{"compound": "Ge2 Sb2 Se1 Te4", "space_group": "Cm", "method": "MACE-MPA-0 (machine-learned potential)", "remark": "without LO-TO splitting", "highest Γ-point phonon frequency [cm⁻¹]": 178}
{"compound": "Pb1 Se1 Te1 Zn1", "space_group": "P3m1", "method": "SevenNet-l3i5 (machine-learned potential)", "enthalpy of formation [eV/atom]": -0.41}
{"compound": "LiO", "space_group": "P42/mmc", "method": "PBE", "DOS near EF (about ±0.2 eV) [states/eV per atom]": 0.383, "mean magnitude of the group velocity on the Fermi surface [10⁵ m/s]": 4.333}
{"compound": "Nb2C", "space_group": "Pnma", "method": "PBEsol", "maximum first-shell Nb–neighbour separation r_max [Å]": 2.218}
{"compound": "Zr2CSn MAX phase", "space_group": "P63/mmc", "method": "PW91", "DOS near EF (about ±0.2 eV) [states/eV per atom]": 0.396}
{"compound": "C1 Si2 Sn2", "space_group": "R3m", "method": "PW91", "enthalpy of formation [eV/atom]": 0.65}
{"compound": "ordered Hf0.5Ti0.5O2", "space_group": "Pmmm", "system": "-1.2% uniaxial deformation along [100]", "method": "r2SCAN", "harmonic mean of the directional hole effective masses [m_0]": 2.283, "E_strain [meV/atom]": 2.155, "stress along the uniaxial loading direction (positive for tension) [GPa]": -4.887}
{"compound": "spinel ZnCr2S4", "method": "RPBE", "highest spin moment of any atom [Bohr magnetons]": 3.016}
{"compound": "C1 Hf2 N1", "space_group": "C2/m", "system": "-1% uniaxial deformation along [100]", "method": "PBEsol", "maximum first-shell C–neighbour separation r_max [Å]": 2.297, "average strain perpendicular to the loading direction [%]": 0.234}
{"compound": "Mo1 N2 Zr1", "space_group": "P-6m2", "method": "MACE-MPA-0 (machine-learned potential)", "volume per atom [Å3/atom]": 13.0}
{"compound": "MnFe2Ni", "space_group": "P3m1", "method": "SevenNet-0 (machine-learned potential)", "volume per atom [Å3/atom]": 10.7}
{"compound": "Al4 N3 P1", "space_group": "Cm", "method": "HSE03", "calculated band gap [eV]": 1.03}
{"compound": "ordered Hf0.25Zr0.75O2", "space_group": "Pmmm", "method": "PBEsol", "volume per atom [Å3/atom]": 10.8}
{"compound": "Bi-IV", "space_group": "Cmce", "method": "PBE+D4", "DOS near EF (about ±0.4 eV) [states/eV per atom]": 0.527}
{"compound": "FeSi", "space_group": "P6/mmm", "method": "PBEsol", "remark": "doubtful: it includes the strain energy of another functional's geometry", "relative total energy (P213 phase taken as zero) [meV/atom]": 242.0}
{"compound": "Mn1 Se1 Te1 Zn1", "space_group": "Pm", "method": "PBEsol", "enthalpy of formation [eV/atom]": -0.18}
{"compound": "Fe1 Ni1 Pd1 Rh1", "space_group": "Pmmm", "method": "PBE", "DOS near EF (about ±0.2 eV) [states/eV per atom]": 0.785, "mean magnitude of the group velocity on the Fermi surface [10⁵ m/s]": 3.417, "near-EF spin polarization [%]": -7.75, "highest spin moment of any atom [Bohr magnetons]": 2.985}
{"compound": "Mo2PtAg", "space_group": "Pmm2", "method": "LDA", "DOS near EF (about ±0.2 eV) [states/eV per atom]": 0.578}
{"compound": "InGaSe2", "space_group": "P63mc", "system": "-0.5% biaxial strain in the (0001) plane", "method": "RPBE+D3(BJ)", "calculated direct band gap [eV]": 0.623}
{"compound": "ordered In0.5Al0.25Ga0.25Se0.5Te0.5", "system": "freestanding sheet", "method": "PBEsol", "average electron effective mass [m_0]": 0.18}
{"compound": "BaMgOS", "space_group": "R3m", "system": "on the lattice of SrMgOS", "method": "revTPSS", "calculated direct band gap [eV]": 2.797}
{"compound": "Al1 La2 Pt1 Si2", "space_group": "Imm2", "method": "PET-OMAD-S (machine-learned potential)", "volume per atom [Å3/atom]": 22.0}
{"compound": "Al2 Ga1 N3", "space_group": "Cm", "system": "+0.5% equibiaxial strain in (001)", "method": "PBE", "harmonic mean of the directional hole effective masses [m_0]": 0.622, "E_strain [meV/atom]": 0.588, "average in-plane stress (tensile positive) [GPa]": 1.817}
{"compound": "Br1 S3", "system": "freestanding sheet", "method": "PBE", "IP [eV]": 5.28}
{"compound": "GeSb2Se4", "space_group": "I-4m2", "system": "at 1 GPa", "method": "PBEsol", "ΔV/V [%]": -1.657}
{"compound": "ordered Sc0.75Ga0.25N", "space_group": "Pmmm", "system": "in the unit cell of Sc3InN4", "method": "r2SCAN+rVV10", "calculated direct band gap [eV]": 0.956}
{"compound": "Ba1 O6 Sn1 Zr2", "space_group": "Pmm2", "method": "PBEsol", "incompressibility [GPa]": 134}
{"compound": "zeta-Nb4C3", "system": "under uniaxial strain of -1.5% in the [11-20] direction, other dimensions fixed", "method": "MACE-MPA-0 (machine-learned potential)", "E_strain [meV/atom]": 4.062, "stress along the uniaxial loading direction (positive for tension) [GPa]": -7.006}
{"compound": "Ni5CuSn6", "space_group": "P-3m1", "method": "PBEsol", "incompressibility [GPa]": 122}
{"compound": "Ge2 Nb1 Re1 Si2", "space_group": "Cm", "system": "+1% (001) biaxial strain, out-of-plane dimension fixed", "method": "PBEsol", "DOS near EF (about ±0.2 eV) [states/eV per atom]": 0.258, "E_strain [meV/atom]": 3.966, "average in-plane stress (tensile positive) [GPa]": 4.546}
{"compound": "Pb1 S2 Zn1", "space_group": "I4/mcm", "method": "PBE", "volume per atom [Å3/atom]": 21.5}
{"compound": "K1 La1 O6 Sn2", "space_group": "P4/mmm", "system": "+3% (001) biaxial strain, out-of-plane dimension fixed", "method": "r2SCAN", "calculated band gap [eV]": 1.54}